DFT-PBEsol predicts that the band of the bend of SiH bonded to three Si (4 modes per cell) at the reacting site after the step H* + H* → H2(g) (with one atom from each of two neighbouring top atoms that aren't dimerised (SiH-H and SiH-H); each site atom also has an outer H) on Si(001)-(2×1) surface covered with adsorbed hydrogen (in-plane cell area of 2.4 nm²) (remark: not checked against measurements; the product may have lower forms; rough, from few k-points) has an infrared intensity per cell, sum of the two in-plane polarizations of 1200 km/mol.
rev-vdW-DF2 predicts that the band of the Al-O stretch of OH bonded to two Al and Hf (mixed with the motion of the slab's own bonds; bend of OH bonded to two Al; the lower in wavenumber of 2 such; one mode per cell) at the reacting site after the step O-H* + O-HfCl3* → (O)2HfCl2* + HCl (earlier: HfCl4 binds at O-H and loses Cl as HCl) on surface-hydroxylated α-Al$_2$O$_3$(0001) with bridge-bonded OH at an areal density of 15.3 nm⁻² (in-plane cell area of 1.4 nm²) (remark: not checked against measurements; the product may have lower forms; less sure, as it couples to atoms that were held) has an IR intensity per cell with the field normal to the surface of 32 km/mol.
DFT-PBEsol predicts that the band of the Si-O stretch of OH bonded to Hf and Si (mixed with the motion of the slab's own bonds; one mode per cell) at the reacting site after the step Hf-O-H* + HfCl4 → Hf-O-HfCl3* + HCl (earlier: HfCl4 binds at O-H and loses Cl as HCl, then H2O replaces the grafted group's Cl with OH, releasing HCl (three times)) on α-cristobalite SiO$_2$(101) surface with 4.9 single silanol groups per nm² (in-plane cell area of 1.6 nm²) (remark: not checked against measurements; the product may have lower forms; less sure, as it couples to atoms that were held) has an IR intensity per cell with the field normal to the surface of 1.0 km/mol.
rev-vdW-DF2 predicts that the band of the bend of CH bonded to two C and Hf (mixed with the C-C stretch of CH bonded to two C and Hf; the 3rd highest in wavenumber of 5 such; 2 modes per cell) at the reacting site after the step N-H* + HfCp(NMe2)3 → N-Hf(C5H5)(NMe2)2* + HNMe2 on β-Si$_3$N$_4$(0001) with 6.0 NH$_2$/nm² and 6.0 NH/nm² (in-plane cell area of 1.5 nm²) (remark: not checked against measurements; the product may have lower forms) has an IR intensity per cell with the field normal to the surface of 10 km/mol.
rev-vdW-DF2 gives the band of the antisymmetric N-H stretch of NH2 bonded to Si (2 modes per cell) on amorphous Si2N2O with 1.7 NH2, 3.4 OH and 3.4 NH per nm² (1.2 nm² cell) (remark: not checked against measurements; one small patch, and a learned potential made the glass) an IR intensity per cell with the field normal to the surface of 8.2 km/mol.